Simulation summary

[PET-OMat-S (machine-learned potential)] Ca3MgCu2 in #123, +1% biaxial (100) strain at constant perpendicular cell length: lowest optical phonon at the zone centre (negative if imaginary) = 64.98 cm⁻¹
[PET-OMat-S (machine-learned potential)] L12 NbRu3, (111) plane strained biaxially by -0.8%: lowest optical phonon at the zone centre (negative if imaginary) = 116.5 cm⁻¹
[PBEsol] InGa2AlSb4 in #160: lowest optical phonon at the zone centre (negative if imaginary) = 30.82 cm⁻¹
[HSE06] TaSi2 in #70: lowest optical phonon at the zone centre (negative if imaginary) = 153.8 cm⁻¹
[MACE-MPA-0 (machine-learned potential)] BaPd in #194: lowest optical phonon at the zone centre (negative if imaginary) = 49.60 cm⁻¹
[MACE-MPA-0 (machine-learned potential)] Ta2SiC in #194: lowest optical phonon at the zone centre (negative if imaginary) = 70.27 cm⁻¹
[PET-OMat-S (machine-learned potential)] TiMnGa in #107, keeping the VMnGa lattice: lowest optical phonon at the zone centre (negative if imaginary) = 224.2 cm⁻¹
[r2SCAN] Sn2Ge3SiN8 in #160, uniaxially strained by -1.5% along [0001]: lowest optical phonon at the zone centre (negative if imaginary) = 120.6 cm⁻¹, mean lattice thermal conductivity at 300 K = 16.00 W/(m K), lattice thermal conductivity across the c axis at 300 K = 14.88 W/(m K), lattice thermal conductivity along the c axis at 300 K = 18.24 W/(m K), mean lattice thermal conductivity at 300 K with a single isotope of each element = 16.52 W/(m K)